## ordered BeSe0.5S0.5 (space group P-4m2, tetragonal)
optB88-vdW results
volume: 16 Å³/atom